[PBEsol + Landauer transport] Sn substituting for Si at the (113) twin boundary in C54 TiSi2, 1.4 solute atoms per nm², with a the shortest axis and c the longest (remark: the same calculation in r2SCAN missed its lab check on pure metals' clean boundaries; may not be converged): specific resistance added to the clean boundary's = 0.1 fΩ m², specific resistance = 1.76 fΩ m², mean electron reflection probability = 51.4 %, Landauer conductance per area = 0.2919 ×10¹⁵ S/m²
[PBEsol + Landauer transport] Al-decorated Σ17 [001](530) symmetric tilt GB of bcc-Mo, sitting substitutionally on Mo positions, solute excess counted as 3.46 solute atoms per nm² (remark: the same calculation in r2SCAN missed its lab check on pure metals' clean boundaries; may not be converged): specific resistance added to the clean boundary's = 0.253 fΩ m², specific resistance = 1.06 fΩ m², mean electron reflection probability = 56.8 %, Landauer conductance per area = 0.5342 ×10¹⁵ S/m²